First-principles data

| formula | functional | remark | nearest-neighbour distance to Ru at the saddle point for the most facile hop [Å] | Δz from the clean surface's topmost atom, at the saddle point of the hop with the lowest activation energy [Å] | q_Bader at the saddle point of the easiest hop [e] | absolute value of the Hirshfeld-projected spin moment on the adatom, easiest-hop TS [μB] |
|---|---|---|---|---|---|---|
| single indium atom on the (0001) face of ruthenium | r2SCAN+rVV10 | the program warned about an electronic state | 2.68 | 2.28 | 0.38 | 0.00 |